Calculated properties

## CsFeO<sub>2</sub> in Cmce
r2SCAN+U results
calculated minimum direct band gap: 3.34 eV

## Gd<sub>2</sub>Th<sub>4</sub>O<sub>11</sub> in Cm
r²SCAN results
mass density: 9.13 g/cm^3
decomposition energy (negative if stable): 46 meV per atom
cohesive energy of the solid: 7.72 eV/atom

## Mo<sub>2</sub>FeB<sub>2</sub> in P4/mbm
PBE results
formation energy from the elements: -0.45 eV/atom

## CuNiF<sub>4</sub> in P2<sub>1</sub>/c
r²SCAN results
largest atom-resolved magnetic moment: 1.70 Bohr magnetons
saturation magnetic polarisation J<sub>s</sub>: 0.19 T
ferromagnetic stabilization energy relative to the lowest competing magnetic order: -17 meV per magnetic atom

## Na<sub>3</sub>Sr<sub>2</sub>Ir<sub>3</sub>O<sub>12</sub> in P-62m
PBE results
net magnetic moment μ: 0.07 μB per atom

## CsCuF<sub>3</sub> in Cmcm
r²SCAN results
volume: 17.8 Å3/atom

## MgCu<sub>2</sub>Ga in Fm-3m
PBE results
formation energy from the elements: -0.14 eV/atom

## orthorhombic Mo1 O4 P1 in Pnma, no. 62
r2SCAN+U results
volume: 12.1 Å3/atom

## Rb<sub>2</sub>HfOF<sub>4</sub> in P4/mmm
r²SCAN results
calculated E<sub>gap</sub>: 5.28 eV

## Zr<sub>3</sub>Ru<sub>3</sub>As<sub>4</sub> in I-43d
r²SCAN results
net magnetic moment μ: 0.00 μB per atom

## TlTe2 in Pmmm
r2SCAN+rVV10 results
volume: 33.8 Å3/atom

## LaI<sub>3</sub> in P2<sub>1</sub>/m
r²SCAN results
formation energy from the elements: -1.76 eV/atom
lab value: LaI3 (Cmcm): formation enthalpy -700.8 kJ/mol (298 K)

## Tl<sub>3</sub>SbS<sub>4</sub> in I-43m
r²SCAN results
mass density: 6.10 g/cm^3
decomposition energy (negative if stable): 24 meV per atom
cohesive energy of the solid: 2.95 eV/atom
lab value: Tl3SbS4 (P1): density 6.45 g/cm³ (X-ray density, X-ray diffraction)

## TiWO4 in I41md
r2SCAN+U results
largest atom-resolved magnetic moment: 0.92 Bohr magnetons
saturation magnetic polarisation J<sub>s</sub>: 0.35 T
ferromagnetic stabilization energy relative to the lowest competing magnetic order: 7.9 meV per magnetic atom

## SnRu<sub>2</sub>O<sub>2</sub>Cl<sub>4</sub> in C2/m
r²SCAN results
volume: 19.1 Å3/atom

## Rh<sub>2</sub>Be in I4/mmm
r²SCAN results
volume: 11.6 Å3/atom

## Na<sub>3</sub>TlBr<sub>4</sub> in R-3m
r2SCAN+rVV10 results
Tl s character of the valence band edge: 19 %

## SbNS<sub>2</sub>F<sub>6</sub> in C2/m
r2SCAN+rVV10 results
volume: 16.0 Å3/atom

## LaBiF6 in P-6m2
HSE06 results
calculated minimum direct band gap: 7.13 eV

## NaCaVF<sub>5</sub> in Cc
r2SCAN+U results
net magnetic moment μ: 0.00 μB per atom

## SbB<sub>2</sub>O<sub>4</sub>F in P3<sub>1</sub>
r2SCANh results
volume: 10.5 Å3/atom

## EuGdO<sub>2</sub>Br in C2/m
PBE results
largest atom-resolved magnetic moment: 6.72 Bohr magnetons
saturation magnetic polarisation J<sub>s</sub>: 0.00 T
magnitude of the spin polarization at the Fermi level: 100 %
ferromagnetic stabilization energy relative to the lowest competing magnetic order: -23 meV per magnetic atom

## Li<sub>2</sub>CaSiO<sub>4</sub> in I-42m, compare: mixture
PBE against the same mixture results
PBE energy relative to the mixture of competing phases: -6 meV per atom

## SrBi<sub>2</sub>O<sub>6</sub> in P-31m
r2SCANh results
formation energy from the elements: -1.45 eV/atom